Q: What does PBEsol on HSE06 geometries give for Zr on Al's site next to a vacancy of Al in wurtzite AlN [P63mc] (charge 0, spin 1, about Cs symmetry, nucleus: Al with 4 N at 1.87 to 1.89 Å, 1.87 Å from the atom with the most spin, mean of 2 alike, the higher in isotropic coupling's size of 2 such)?
A: The quadrupole coupling eQVzz/h of ²⁷Al is 2.91 MHz and the net spin on the atom (in its Voronoi cell) is 0.002 electrons.

Task: estimate the r2SCAN on HSE06 geometries result for Si on Al's site next to a vacancy of O in theta-Al2O3 [C2/m] (charge 0, spin 1/2, on the Al site with 4 O at a mean 1.77 Å and the O site with 3 Al at a mean 1.79 Å, about C1 symmetry, nucleus: Al with 5 O at 1.87 to 2.04 Å, with the most spin).
Answer: quadrupole coupling eQVzz/h of ²⁷Al 3.52 MHz and net spin on the atom (in its Voronoi cell) 0.292 electrons